Crystal	Symmetry	Case	Method	Remark	Result	experiment
chalcopyrite LiGaTe2	I-42d	(110) surface, 6.8 Å film	PBE	-	average nearest-neighbor distance ⟨dNN⟩ 2.619 Å; geometric slab thickness excluding atomic radii 5.188 Å; shortest nearest-neighbor distance 2.498 Å	-
Bi3Sb	Cm	-	PBEsol	-	theoretical bandgap 0.0 eV	-
SnGeSSe	Pm, #6	neutral sulfur vacancy (VS) (next to 1 Ge and 2 Sn), 32-atom cell	vdW-DF2	-	theoretical widest DOS gap near the Fermi level EF 0.537 eV; theoretical gap between the highest occupied and lowest unoccupied levels 0.537 eV	-
Cd2SSe	P-4m2, #115	neutral selenium vacancy (VSe), 32-atom cell	LDA	-	theoretical widest DOS gap near the Fermi level EF 1.389 eV; theoretical gap between the highest occupied and lowest unoccupied levels 1.389 eV	-
Ga2NP	R3m, #160	neutral phosphorus vacancy (VP), 28-atom cell	optB88-vdW	-	density of states within about 0.4 eV of the Fermi energy 0.099 states/eV per atom	-
SnGe2Si5	Amm2, #38	-	r2SCAN	-	VRH shear modulus G 57.08 GPa; E_Hill 138.6 GPa; mixing enthalpy with respect to Amm2 Ge3Si5 and Amm2 Sn3Si5 12.96 meV/atom; Poisson's ratio (Hill) 0.214; empirical-model Hv 8.619 GPa; polycrystalline longitudinal sound velocity 6.471 km s⁻¹	-
AuZn	P63/mmc	(10-10) surface, 10.5 Å film	SevenNet-l3i5 (machine-learned potential)	-	specific surface energy 0.5 J m-2	-
WP	I41md, #109	(110) surface, 5.7 Å film	WC	doubtful: it includes the strain energy of another functional's geometry	specific surface energy 2.1 J m-2	-
FeI2	P-3m1, #164	2D slab, 3 layers	rVV10	-	net magnetic moment μ 1.3 μ_B/atom	-
NbSiC2	P3m1, #156	(11-20) surface, 6.4 Å film	PBE	-	theoretical bandgap 0.0 eV	-
BiSb3Te6	-	neutral Te vacancy (site 4 of 6) in a sheet, 20-atom cell, from the pure elements	PET-OMat-S+D3(BJ) (machine-learned potential)	-	formation enthalpy 2.0 eV	-
Hf2Zr3NbN6	P3m1, #156	substitutional vanadium on the niobium site, 1 in 4	r2SCAN	-	density of states within about 0.4 eV of the Fermi energy 0.280 states/eV per atom	-
Ti2CN	R-3m, #166	substitutional lead on the titanium site (PbTi) (next to 6 C), 25% Pb	PBEsol	-	unit-cell edge length a 3.108 Å; c-axis length 32.52 Å; ⟨d⟩ from the doped site to its 6 NNs 2.627 Å; relative change in volume per atom 17.98 %	-
TiCuAl2	Imm2	(100) surface, 5.5 Å film	PBE	-	specific surface energy 1.4 J m-2	-
Fe2CoNi	P4/mmm, #123	(110) surface, 8.1 Å film	PBE	doubtful: it includes the strain energy of another functional's geometry	specific surface energy 1.8 J m-2	-
Si2GeSn	P3m1, #156	-	PET-OMAD-S (machine-learned potential)	-	E_form 0.1 eV/atom	-
rocksalt KF	-	(001) surface, 21.2 Å film	PBE+D3	-	theoretical bandgap 5.3 eV	bulk KF (rocksalt, Fm-3m): band gap 10.9 eV (80 K, direct, Γ15(3/2)-Γ1 interband threshold, optical absorption)
ThB12	Fm-3m, #225	(001) surface, 7.6 Å film	r2SCAN+SOC	-	theoretical bandgap 0.0 eV	-
α-cristobalite SiO2	P41212	(100) surface, 12.7 Å film	HSE06	-	electron affinity 4.5 eV	SiO2 (amorphous): electron affinity 0.9 eV (300 K, approximate)
Li2TaSbO6	R3, #146	neutral antimony vacancy (VSb), 40-atom cell	PBEsol	-	net magnetic moment of the simulation cell (spin only) 5 μ_B; max. atomic spin moment ms 0.801 μ_B	-
InTaS2Se2	P21/c, #14	-	PBE	doubtful: the average over energy may be far from the value at the Fermi level itself, and can even change the other way	density of states within about 0.4 eV of the Fermi energy 0.329 states/eV per atom	-
WMoC2	Imm2, #44	(100) surface, 5.8 Å film	PBE	-	WF 4.4 eV	-
Ge2Si	P3m1, #156	neutral germanium vacancy (VGe) (site 8 of 8), 36-atom cell, Si-rich	RPBE	doubtful: it includes the strain energy of another functional's geometry	formation enthalpy 2.0 eV	-
β-Si3N4	P63/m	(0001) surface, 4.4 Å film	LDA	doubtful: it includes the strain energy of another functional's geometry	specific surface energy 3.3 J m-2	Si3N4 (phase not stated): mean surface energy 1.8 J/m² (clean powder)
LaMo6S8	R-3	-	PBE	-	unit-cell edge length a 9.195 Å; c-axis length 11.57 Å	a = 9.12, c = 11.48 Å (rhombohedral, hexagonal axes)
ZnCdGeSiO6	R3, #146	substitutional copper on the cadmium site (CuCd), 1 in 4	HSE06	doubtful	theoretical widest DOS gap near the Fermi level EF 2.961 eV	-
WGeSi	I4mm, #107	substitutional hafnium on the tungsten site (HfW), 1 in 9	PBEsol	-	unit-cell edge length a 3.272 Å; c-axis length 8.079 Å; ⟨d⟩ from the doped site to its 10 NNs 2.710 Å; relative change in volume per atom 1.735 %	-
CaNi2P2	I4/mmm, #139	(100) surface, 3.9 Å film	r2SCAN	-	density of states within about 0.2 eV of the Fermi energy 0.261 states/eV per atom	-
HfPdBi	I4mm, #107	(110) surface, 9.6 Å film	PBE	-	average nearest-neighbor distance ⟨dNN⟩ 2.808 Å; geometric slab thickness excluding atomic radii 7.563 Å; shortest nearest-neighbor distance 2.606 Å	-
Ti3CN2	P-3m1, #164	neutral titanium vacancy (VTi) (next to 6 N), 24-atom cell	PBE	-	average outward movement of the atoms coordinating the defect site 0.080 Å; largest displacement magnitude among host-lattice atoms 0.080 Å	-
Al2AsP	P-4m2, #115	substitutional tin on the phosphorus site (SnP), 1 in 8	TPSS	doubtful: it includes the strain energy of another functional's geometry	substitution energy E_sub 3.0 eV	-
rhombohedral Sb	R-3m	Pb substituting for Sb, 1 in 32	LDA	-	density of states within about 0.4 eV of the Fermi energy 0.262 states/eV per atom	-